{"formula": "barium titanium niobium oxide (Ba2TiNbO6)", "sg": "Fm-3m", "case": "neutral H_i center, 30-site supercell, all Δμ = 0 relative to the elemental phases", "xc": "r2SCAN+rVV10+SOC", "formation enthalpy [eV]": 1.95}
{"formula": "molybdenum hemicarbide", "sg": "Pnnm", "case": "neutral V_C center, in the molybdenum-rich limit, using a cell of 24 atoms", "xc": "DFT (LDA)", "remark": "doubtful: it includes the strain energy of another functional's geometry", "formation enthalpy [eV]": 1.01}
{"formula": "rhodium germanide (RhGe4)", "sg": "P3_121", "case": "(10-10) surface, 8.9 Å thick film", "experiment": "bulk RhGe4 (hexagonal, P3121): band gap 0 eV (a metal, no gap)", "xc": "HISS", "computed energy gap [eV]": 0.00}
{"formula": "Si7GeSn6", "sg": "Imm2", "case": "neutral Sn_Si center (site 5 of 7), 28-site supercell, all Δμ = 0 relative to the elemental phases", "xc": "r2SCAN+SOC", "remark": "doubtful: it includes the strain energy of another functional's geometry", "formation enthalpy [eV]": 0.09}
{"formula": "Zr4InN", "sg": "P2/m", "case": "neutral Zr vacancy (site 3 of 5), 24-atom cell, from the pure elements", "xc": "PET-MAD-S 1.6 (machine-learned potential)", "formation enthalpy [eV]": 1.77}
{"formula": "Zr3Mn3Ge2Si", "sg": "P-62m", "case": "(10-10) surface, 5.7 Å thick film", "xc": "DFT-PBEsol", "average nearest-neighbour interatomic distance [Å]": 2.535, "slab thickness between the outermost nuclei [Å]": 4.482, "minimum nearest-neighbour distance [Å]": 2.405}
{"formula": "MgPd6Zn5 intermetallic", "sg": "Cmmm", "xc": "DFT-r2SCAN", "a-axis lattice constant [Å]": 4.115, "b [Å]": 12.38, "c [Å]": 6.668, "ρ_calc [g/cm³]": 9.672, "average nearest-neighbour interatomic distance [Å]": 2.633, "minimum nearest-neighbour distance [Å]": 2.622}
{"formula": "TaMo3S7Te", "sg": "P3m1", "case": "neutral Mo_i center, 36-site supercell, all Δμ = 0 relative to the elemental phases", "xc": "PET-OMAD-S (machine-learned potential)", "remark": "doubtful: it includes the strain energy of another functional's geometry", "formation enthalpy [eV]": 2.30}